Calculations on LiLa3Se4 (I4/mmm) with LAK yield a net magnetization of 0.00 μB/atom.

Calculations on AlNOF4 (P4bm) with the Bethe-Salpeter equation for an X-ray absorption spectrum (on r2SCAN's bands) yield a BSE-calculated cross-section σ at the first peak of the oxygen K-edge NEXAFS spectrum of 10.24 Mb.

Calculations on Pd6Ga2S9 (F222) with DFT-r2SCAN yield a calculated density of 5.33 g/cm³, a formation energy ΔEcp relative to the most competing phases of 33 meV atom⁻¹ and an E_coh per atom of 3.87 eV per atom.

With r2SCAN+U, we obtain for Cs2NiO4 (Pnma) an enthalpy of formation of -0.87 eV per atom.

Calculations on SbTeBr (Pnma) with DFT-r2SCAN yield a high-frequency dielectric constant ε∞ (r2SCAN) of 9.14.

Calculations on U2Cr2C3 (C2/m) with r2SCAN, from the optical spectrum yield an intraband plasma frequency of 1.83 eV.

With DFT-r2SCAN, we obtain for a Sr3Sc2Ir2O12(101) slab (P42/n) a surface energy per unit area of 1.32 J m-2.

Calculations on α-PbSnF4 with DFT-HSE06 yield a calculated band gap of 4.24 eV. Measurements on PbSnF4 (fluorite, Fm-3m) find a band gap of 3.5 eV (quenched to room temperature).

With DFT-r2SCAN, we obtain for Ti3In (Pm-3n) (remark: the magnetic order is undecided) a net magnetization of 0.00 μB/atom.

With DFT-r2SCAN, we obtain for Ti5B4C3 (P-3m1) an enthalpy of formation of -1.03 eV per atom.

Calculations on NaBi3S5 (P-1) with HSEsol (remark: without LO-TO splitting) yield a highest-frequency Γ mode without LO–TO splitting of 277 1/cm.

Calculations on Bi2SeS2 (Pnma) with r2SCAN+rVV10 yield a MFP below which phonons contribute 50% of κ_lat at room temperature (r²SCAN, BTE) of 16.7 nm, a directionally averaged lattice thermal conductivity κl at room temperature for a monoisotopic composition (Peierls–Boltzmann equation, r2SCAN) of 1.22 W/m·K, a four-phonon scattering rate of heat-carrying phonons normalized to their total rate at room temperature (Boltzmann equation, r2SCAN functional) of 10.0 % and a κL along the highest-κ direction at room temperature (r2SCAN, BTE) of 2.02 W/m·K.